At the DFT-HSE06 level, BaI2 [P-62m] shows a computed direct band gap of 3.88 eV, a computed band gap with SOC of 3.50 eV and a computed spin-orbit-corrected direct band-gap energy of 3.50 eV.
According to GW (G0W0 from r²SCAN), Li8N2Te [I41md] has a computed direct band gap of 4.07 eV, a quasiparticle weight at the valence band maximum of 0.75, a quasiparticle residue at the bottom of the conduction band of 0.80, a computed band gap with SOC of 3.92 eV and a computed spin-orbit-corrected direct band-gap energy of 4.03 eV.
At the DFT-HSE06 level, C12H11N3O5 [P21] shows a computed direct band gap of 3.22 eV and a computed band gap with SOC of 3.09 eV.
According to DFT-r2SCAN, BaSr$_2$In$_2$O$_6$ [I4/mmm] has a computed direct band gap of 1.98 eV.
According to DFT-HSE06, CsCrPuS$_3$ [Cmcm] has a computed direct band gap of 0.85 eV.
At the DFT-HSE06 level, Cs3SrMn2F9 [P-3m1] shows a computed direct band gap of 5.86 eV.
At the DFT-HSE06 level, CaLa$_2$CoO$_6$ [P-1] shows a computed direct band gap of 3.16 eV.
At the r²SCAN+rVV10 level, GePH [Cmc2$_1$] shows a computed direct band gap of 1.69 eV.
At the DFT-HSE06 level, La$_2$Th$_2$O$_7$ [P-4m2] shows a computed direct band gap of 4.25 eV, a computed band gap with SOC of 4.16 eV and a computed spin-orbit-corrected direct band-gap energy of 4.20 eV.
According to DFT-HSE06, NaLi$_2$TiCl$_6$ [P1] has a computed direct band gap of 2.74 eV.
According to DFT-HSE06, Sr$_2$P$_2$Se$_6$ [R-3] has a computed direct band gap of 3.35 eV and a computed band gap with SOC of 3.02 eV.
At the DFT-HSE06 level, Ca$_2$PoF$_2$ [I4/mmm] shows a computed direct band gap of 2.80 eV, a computed band gap with SOC of 1.65 eV and a computed spin-orbit-corrected direct band-gap energy of 2.08 eV.